Computed values

[MACE-MPA-0 (machine-learned potential)] Al₂Ba₂O₅ (P4/mmm, no. 123): formation energy = -2.87 eV/atom
[r2SCAN meta-GGA] LaLi₂RbCl₆ (R3̄, no. 148): volume = 30.8 Å³/atom
[r2SCAN meta-GGA] VCu₂Te₃Se (Cm, no. 8): calculated band gap = 0.00 eV
[MEAM (force field)] 36H-SiC, (0001) in-plane biaxial strain of -0.75%: energy relative to the unstrained cell = 2.100 meV/atom, mean in-plane stress, positive in tension = -4.362 GPa